{"compound": "BaMnGaF₇", "space_group": "C2/c, monoclinic", "method": "r²SCAN+U and HSE06", "ε_inf": 2.31, "ionic dielectric constant": 10.2, "refr. index": 1.52, "birefringence magnitude": 0.007, "below-bandgap Fresnel reflectance": 0.042, "electronic part of the polarisability (αel) [Å³ per formula unit]": 9.65}
{"compound": "Ba₄Nb₂TeO₁₂", "space_group": "R3m, rhombohedral", "method": "DFT-r2SCAN", "ε_inf": 4.33, "ionic dielectric constant": 24.7, "refr. index": 2.08, "birefringence magnitude": 0.118, "below-bandgap Fresnel reflectance": 0.123, "electronic part of the polarisability (αel) [Å³ per formula unit]": 34.6}
{"compound": "Mg4Nb2O9", "space_group": "P-3c1", "method": "DFT-HSE06", "ε_inf": 3.66, "refr. index": 1.91, "birefringence magnitude": 0.021, "below-bandgap Fresnel reflectance": 0.098, "electronic part of the polarisability (αel) [Å³ per formula unit]": 18.1}
{"compound": "BaCaCuO₃", "space_group": "C2/m, monoclinic", "method": "r²SCAN and HSE06", "ε_inf": 4.42, "ionic dielectric constant": 9.71, "refr. index": 2.10, "birefringence magnitude": 0.309, "below-bandgap Fresnel reflectance": 0.126, "electronic part of the polarisability (αel) [Å³ per formula unit]": 11.1}
{"compound": "Ca₃GeS₄", "space_group": "Pmm2, orthorhombic", "method": "DFT-r2SCAN", "ε_inf": 6.75, "ionic dielectric constant": 44.6, "refr. index": 2.60, "birefringence magnitude": 0.353, "below-bandgap Fresnel reflectance": 0.197, "electronic part of the polarisability (αel) [Å³ per formula unit]": 28.4}
{"compound": "Co(O₂)F₂", "space_group": "P2/c, monoclinic", "method": "DFT-HSE06", "ε_inf": 2.07, "refr. index": 1.44, "birefringence magnitude": 0.015, "below-bandgap Fresnel reflectance": 0.032, "electronic part of the polarisability (αel) [Å³ per formula unit]": 4.27}
{"compound": "weberite-type Na₂NiGaF₇", "method": "DFT-HSE06", "ε_inf": 2.02, "refr. index": 1.42, "birefringence magnitude": 0.015, "below-bandgap Fresnel reflectance": 0.030, "electronic part of the polarisability (αel) [Å³ per formula unit]": 8.17}
{"compound": "Rb₃In(IO₃)₆", "space_group": "P-1, triclinic", "method": "DFT-r2SCAN", "ε_inf": 3.46, "ionic dielectric constant": 5.05, "refr. index": 1.86, "birefringence magnitude": 0.086, "below-bandgap Fresnel reflectance": 0.090, "electronic part of the polarisability (αel) [Å³ per formula unit]": 52.7}
{"compound": "CoP₂", "space_group": "P2₁/c, monoclinic", "method": "DFT-r2SCAN", "ε_inf": 21.1, "ionic dielectric constant": 8.42, "refr. index": 4.60, "birefringence magnitude": 0.217, "below-bandgap Fresnel reflectance": 0.413, "electronic part of the polarisability (αel) [Å³ per formula unit]": 8.06}
{"compound": "Bi3FeO7", "space_group": "P21", "method": "r²SCAN+U and PBEsol+U", "ε_inf": 9.05, "ionic dielectric constant": 21.8, "refr. index": 3.01, "birefringence magnitude": 0.167, "below-bandgap Fresnel reflectance": 0.251, "electronic part of the polarisability (αel) [Å³ per formula unit]": 26.7}
{"compound": "Ba₃TiMo₂O₉", "space_group": "C2, monoclinic", "method": "DFT-HSE06", "ε_inf": 7.73, "refr. index": 2.78, "birefringence magnitude": 0.460, "below-bandgap Fresnel reflectance": 0.222, "electronic part of the polarisability (αel) [Å³ per formula unit]": 33.1}
{"compound": "perovskite CaTcO₃", "method": "DFT-HSE06", "ε_inf": 5.97, "refr. index": 2.44, "birefringence magnitude": 0.041, "below-bandgap Fresnel reflectance": 0.176, "electronic part of the polarisability (αel) [Å³ per formula unit]": 8.62}